First-principles data

r2SCAN predicts that SnHfGe2O8 (space group P2/m) has a hole effective mass (harmonic mean over directions) of 1.540 m0.